Computed values

Calculations on LiBaP3O9·3H2O in P-1 with an optimally tuned hybrid with spin-orbit coupling yield a theoretical E_gap of 10.14 eV. With DFT (r2SCAN), we obtain for Ti3Pd2 in I4/mmm a formation energy from the elements of -0.48 eV per atom. With r²SCAN+rVV10, we obtain for magnesium metaborate in C2/c a bulk modulus of 174 GPa. Calculations on AuGdTe2 in P3m1 with DFT (r2SCAN) yield a volume per atom of 31.2 Å³ per atom. Calculations on CdBaS2 in Pnma with r²SCANh yield a theoretical E_gap of 2.87 eV. Calculations on SnTi4Sb in P-6m2 with DFT (r2SCAN) yield a theoretical E_gap of 0.00 eV. With PBEsol+DMFT at 600 K with a fixed double counting, we obtain for AlCo6Mn5 in Cmmm a proportion of states on the magnetic ions at the poorer edge of the DMFT band gap, defined as 0 if the gap is absent or set by a broad band of 0.00 % and a DMFT average long-lived local moment per Mn atom of 3.20 Bohr magnetons. Calculations on the (001) surface of Li3MoO4 in Pmmn with DFT (r2SCAN) yield a surface energy per unit area of 0.43 J/m^2. With DFT (r2SCAN), we obtain for the Co2Mg3Dy4(001) surface in P2/m a surface energy per unit area of 0.89 J/m^2. Calculations on AlFe8Nb3 in P3m1 (double counting: fixed, bands: pbesol, kelvin: 600) with PBEsol+DMFT at 600 K with a fixed double counting yield a proportion of states on the magnetic ions at the poorer edge of the DMFT band gap, defined as 0 if the gap is absent or set by a broad band of 0.00 % and a DMFT average long-lived local moment per Fe atom of 1.12 Bohr magnetons. With DFT (r2SCAN), we obtain for Ba2Ta5O9 in P4/mmm a formation energy from the elements of -2.83 eV per atom. Calculations on the Al2Cu9Y3(010) surface in Immm with DFT (r2SCAN) yield a surface energy per unit area of 1.42 J/m^2. Calculations on MnCeCsO3 in Cmcm with r²SCAN+U yield a bulk modulus of 44 GPa. With DFT (r2SCAN), we obtain for CaGeTe2 in Pm a bulk modulus of 33 GPa. Calculations on K2TeI6 in P21/c with r²SCAN+rVV10 yield a bulk modulus of 14 GPa. Calculations on GaZn2CuTe4 in I-42m with DFT (r2SCAN) yield a theoretical E_gap of 1.13 eV.